Simulation summary

formula; space group; case; theory; volumetric strain [%]
trigonal In3BN2P2; #156; at 6 GPa; r2SCAN; -5.045